First-principles data

| formula | space group | functional | remark | shortest Ge–neighbor distance in the first coordination shell [Å] | longest Ge–neighbour distance in the first coordination sphere [Å] |
|---|---|---|---|---|---|
| WGeSi | Cm | GGA-PBEsol | - | 2.624 | 2.717 |
| GeSi2O6 | C222 | GGA-PBEsol | doubtful | 1.731 | 1.731 |
| ordered Si0.5Ge0.125Sn0.375 | Cm | GGA-PBE | - | 2.484 | 2.641 |